Calculated properties

r2SCAN+SOC run on rock-salt InAs (space group Fm-3m), neutral As vacancy, 32-atom cell, As-rich (remark: doubtful) finished: formation energy = -0.07 eV
r2SCAN+D3(BJ) run on tetragonal MgSc₂Sn (space group No. 123), neutral antisite magnesium on the tin sublattice (MgSn), 32-atom cell, from the pure elements finished: formation energy = 1.88 eV
rMS-RPBEl run on tetragonal Sc₅RhAu₄ (space group No. 123), neutral antisite scandium on the gold sublattice (ScAu) (8-fold site), 40-atom cell, from the pure elements (remark: doubtful: it includes the strain energy of another functional's geometry) finished: formation energy = 2.30 eV
DFT (PBEsol) run on WP2 (space group C2/m), neutral C interstitial, 36-atom cell, W-rich finished: formation energy = 3.26 eV